First-principles data

When monoclinic K₂In₂Al₃F₁₃ in C2/m is calculated with r²SCAN, the high-frequency dielectric constant ε_∞ (r2SCAN) is 3.16.
We ran r²SCAN on rhombohedral ZnZr(BO₃)₂ in R-3 and found that its high-frequency dielectric constant ε_∞ (r2SCAN) is 3.72.
When orthorhombic Cs₂HgS₂ in Pbam is calculated with r²SCAN, the high-frequency dielectric constant ε_∞ (r2SCAN) is 3.67.
When Cd2P3Cl in C2/c is calculated with r²SCAN, the high-frequency dielectric constant ε_∞ (r2SCAN) is 7.70.
When rhombohedral CdCN₂ (cadmium cyanamide) in R3m is calculated with r²SCAN, the high-frequency dielectric constant ε_∞ (r2SCAN) is 3.36.
We ran r²SCAN on rhombohedral Ba₃W₂O₉ in R-3c and found that its high-frequency dielectric constant ε_∞ (r2SCAN) is 3.91.
When monoclinic LiCuSb₂S₄ in P2₁/m is calculated with r²SCAN, the high-frequency dielectric constant ε_∞ (r2SCAN) is 9.60.
When trigonal Cs₂Sb₂B₂O₇ in P-3m1 is calculated with r²SCAN, the high-frequency dielectric constant ε_∞ (r2SCAN) is 3.61.
When rhombohedral KBi(CO₃)₂ in R-3 is calculated with r²SCAN, the high-frequency dielectric constant ε_∞ (r2SCAN) is 3.06.
When monoclinic KNa₂BP₂ in C2/m is calculated with r²SCAN, the high-frequency dielectric constant ε_∞ (r2SCAN) is 4.30.
When CsLiCl2 in P4/nmm is calculated with r²SCAN, the high-frequency dielectric constant ε_∞ (r2SCAN) is 2.58.
We ran r²SCAN on tetragonal Ca₂TiO₄ in P4₂/ncm and found that its high-frequency dielectric constant ε_∞ (r2SCAN) is 4.56.
When KIBr4 in I4/mcm is calculated with r²SCAN, the high-frequency dielectric constant ε_∞ (r2SCAN) is 4.62.
When SnPO3F in P1 is calculated with r²SCAN, the high-frequency dielectric constant ε_∞ (r2SCAN) is 2.75.
We ran r²SCAN on rhombohedral LiGeBr₃ in R3c and found that its high-frequency dielectric constant ε_∞ (r2SCAN) is 4.16.
When orthorhombic KBr₃ (potassium tribromide) in Pnma is calculated with r²SCAN, the high-frequency dielectric constant ε_∞ (r2SCAN) is 3.81.
We ran r²SCAN on monoclinic RbBr₂ in C2/m and found that its high-frequency dielectric constant ε_∞ (r2SCAN) is 3.39.
We ran r²SCAN on triclinic Ni₂P₃S in P-1 and found that its high-frequency dielectric constant ε_∞ (r2SCAN) is 18.12.
We ran r²SCAN on clinopyroxene magnesium metagermanate and found that its high-frequency dielectric constant ε_∞ (r2SCAN) is 3.17.
When orthorhombic PbYCuS₃ in Cmcm is calculated with r²SCAN, the high-frequency dielectric constant ε_∞ (r2SCAN) is 8.72.
We ran r²SCAN on hexagonal YZn₃P₃ in P6₃/mmc and found that its high-frequency dielectric constant ε_∞ (r2SCAN) is 11.78.
When ZnAl2SnAs4 in I-4 is calculated with r²SCAN, the high-frequency dielectric constant ε_∞ (r2SCAN) is 10.32.
We ran r²SCAN on beta-CsBiS2 in P21/c and found that its high-frequency dielectric constant ε_∞ (r2SCAN) is 5.38.
When RbGeBrCl2 in Pna21 is calculated with r²SCAN, the high-frequency dielectric constant ε_∞ (r2SCAN) is 3.14.
When orthorhombic RaBiO₂Br in Cmcm is calculated with r²SCAN, the high-frequency dielectric constant ε_∞ (r2SCAN) is 4.06.
We ran r²SCAN on CaZnF4 in I41/a and found that its high-frequency dielectric constant ε_∞ (r2SCAN) is 2.27.
We ran r²SCAN on orthorhombic SbSBr (antimony sulfobromide) in Pnma and found that its high-frequency dielectric constant ε_∞ (r2SCAN) is 7.34.
When rhombohedral Cd₄N₂Te in R3 is calculated with r²SCAN, the high-frequency dielectric constant ε_∞ (r2SCAN) is 6.43.
When GaPSeS3 in P1 is calculated with r²SCAN, the high-frequency dielectric constant ε_∞ (r2SCAN) is 5.68.
We ran r²SCAN on TlPb2Ta3O10 in P4/mmm and found that its high-frequency dielectric constant ε_∞ (r2SCAN) is 5.14.
When rhombohedral CaMgBr₄ in R-3m is calculated with r²SCAN, the high-frequency dielectric constant ε_∞ (r2SCAN) is 3.14.
When orthorhombic SrLa₂O₄ in Pnma is calculated with r²SCAN, the high-frequency dielectric constant ε_∞ (r2SCAN) is 4.18.